First-principles data

Compound; System; Theory; Remark; Result
H atom in an interstitial position near the boundary between orthorhombic Hf0.5Zr0.5O2(100) and amorphous Al2O3; 3.6 Å into the amorphous Al2O3 from interface 1, bonded to 1 O at charge +1, bonded to 2 Al at charge -1; TASK; "one site in one model; a metastable level in HSE06; includes a wider rearrangement of the stack; the same calculation in HSE06 missed its lab check"; trap level E_t(+1/0) referenced to E_V of orthorhombic Hf0.5Zr0.5O2 5.14 eV
O atom in an interstitial position near the boundary between orthorhombic Hf0.5Zr0.5O2(100) and amorphous SiO2; 0.4 Å into the orthorhombic Hf0.5Zr0.5O2 from interface 1, bonded to 1 Hf + 2 O at charge +2, bonded to 1 Hf + 1 Si + 1 Zr at charge -2; HSE06; "one site in one model; a metastable level; the defect moves or rebonds away from this site; this method missed its lab check"; "trap level E_t(+2/0) referenced to E_V of orthorhombic Hf0.5Zr0.5O2 1.37 eV; trap level E_t(0/-1) referenced to E_V of orthorhombic Hf0.5Zr0.5O2 2.57 eV; thermodynamic (0/-1) charge-state transition level below the CB minimum of orthorhombic-phase Hf0.5Zr0.5O2 3.00 eV; defect level (0/-1) above E_V of a-SiO2 3.14 eV; E_C − E_t (0/-1, a-SiO2) 4.34 eV; trap level E_t(-1/-2) referenced to E_V of orthorhombic Hf0.5Zr0.5O2 1.55 eV"